[r2SCAN+rVV10] clean Ag(111), reaction H2 → H* + H* (dissociative adsorption), A = 1.15 nm² per surface cell: transition-state interatomic distance of the H–H bond broken in the reaction = 1.22 angstrom, lower bound on the imaginary frequency of the transition state = 1290 cm-1
[r2SCAN+rVV10] otherwise bare InAs(110), reaction H* + H* → H2(g) (recombinative desorption) at two top atoms that face each other across a trough (In-H and As-H), A = 1.57 nm² per surface cell: transition-state interatomic distance of the H–H bond made in the reaction = 1.30 angstrom, R(In-H) in the transition-state geometry, bond broken = 1.91 angstrom, R(As-H) in the transition-state geometry, bond broken = 1.69 angstrom, lower bound on the imaginary frequency of the transition state = 1039 cm-1